Simulation summary

Within PET-OMat-S (machine-learned potential), Al4C6Ti3 (R-3m) is found to have a Voigt–Reuss–Hill shear modulus of 122.3 GPa, a VRH Young's modulus of 302.3 GPa, a C11 of 365.2 GPa, a C12 of 142.2 GPa, a C13 of 89.62 GPa and a C33 of 348.5 GPa.

Within LDA, H6Li2O6Pt (P-3) is found to have a volume of 6.6 Å^3/atom.

The point defect Ge_Si in CeSi2 (I41/amd) (1 out of 20) was studied in PBEsol, where its near-Fermi-level density of states (DOS, window half-width ≈ 0.4 eV) equals 2.035 states/eV per atom.

FNaNiO4S (C2/c) was studied in WC (remark: not the ground state), where its largest local spin magnetic moment μ_spin equals 1.654 μ_B.